{"compound": "CdTiO3", "space_group": "Pnma", "method": "DFT-r2SCAN", "slope of E_g versus pressure [meV/GPa]": 11.5, "calculated bandgap volume deformation potential α_V [eV]": -2.43, "calculated a_V (lowest direct gap) [eV]": -2.43, "inverse volume compressibility [GPa]": 211, "observed": "bulk modulus = 212 GPa (perovskite, adiabatic aggregate value)"}
{"compound": "pyrochlore Pr2Ru2O7", "method": "DFT-r2SCAN", "remark": "4f levels left out; 4f moments left out", "slope of E_g versus pressure [meV/GPa]": -2.5, "calculated bandgap volume deformation potential α_V [eV]": 0.50, "calculated a_V (lowest direct gap) [eV]": 0.11, "d ln μ/d ln V of the magnetic moment μ": 0.51, "inverse volume compressibility [GPa]": 197}
{"compound": "VN3S2Cl2", "space_group": "P-1", "method": "r2SCAN+rVV10", "slope of E_g versus pressure [meV/GPa]": -80.2, "calculated bandgap volume deformation potential α_V [eV]": 1.36, "calculated a_V (lowest direct gap) [eV]": 0.94, "inverse volume compressibility [GPa]": 16.9}
{"compound": "rhombohedral FeVF6", "space_group": "R-3", "method": "r2SCAN+U", "slope of E_g versus pressure [meV/GPa]": 25.1, "calculated bandgap volume deformation potential α_V [eV]": -0.63, "calculated a_V (lowest direct gap) [eV]": -0.19, "d ln μ/d ln V of the magnetic moment μ": -0.02, "inverse volume compressibility [GPa]": 24.9}